Calculated properties

Compound  System  Method  Remark  Result
(101) surface of α-cristobalite SiO2 with a single-silanol density of 4.9 nm⁻²  etch step (*O)3GeF + HF(g) + H2O(g) → (*O)2GeF2 + *OH + H2O(g) (HF breaking the Ge-O back bond, with H2O as the proton's relay; Ge in place of the reacting Si atom), A_cell = 1.63 nm²  HSE06-D3(BJ)//r2SCAN+rVV10 with a CCSD(T) cluster correction  r2SCAN+rVV10 missed its lab check on barriers; a barrierless path may exist; a higher saddle may lie on the way; a lower path may exist; the saddle covers only a later part of the step; the saddle covers only part of the step  E(TS) − E(adsorbed products) 0.20 eV
Mg-decorated Σ3(112)/[1-10] STGB in fcc-Al  substitutional at Al site, 5.12 solute atoms/nm²  PBEsol + Landauer transport  the same calculation in r2SCAN missed its lab check on pure metals' clean boundaries; the solute changed the boundary's structure; may not be converged  ΔRA relative to the clean boundary 0.025 fΩ m²; ASR (area-specific resistance) 0.321 fΩ m²; mean electron reflectance 32.4 %; area-normalized Landauer conductance 1.011 ×10¹⁵ S/m²